DFT results

[DFT-r2SCAN] BiAlTeO6 (P312): high-frequency dielectric constant ε∞ (r2SCAN) = 4.43